{"formula": "LaBaNaBr6", "sg": "P3, No. 143", "case": "+1% biaxial strain in the (0001) plane", "xc": "PBEsol", "mean atomic volume [Å^3/atom]": 29.9}